Simulation summary

When the Sn–Be complex (SnGa–BeGa) in beta-gallium(III) oxide (in its lowest form at each charge) is calculated with DFT (r2SCAN) (remark: not checked against measurements), the Ω$_{rel}$ at q = 0 is -1.2 Å^3, the formation energy sensitivity to equibiaxial tensile strain in the (001) plane for the defect with charge 0, ∂E$_{form}$/∂ε is 15 meV/% and the formation energy change per unit tensile strain under [100] uniaxial stress, defect charge 0 is -4 meV/%.

We ran DFT (r2SCAN) on the Cu–Cu solute pair (both atoms on Mo lattice sites) in molybdenum (Mo) in #229 (108-site supercell, 3.24 Å apart, on lattice sites 3.15 Å apart, sharing 4 host neighbours) (remark: this method missed its lab check on indium's pairs in Cu and Ag) and found that its E$_{bind}$ (> 0 attractive, < 0 repulsive) is -0.043 eV.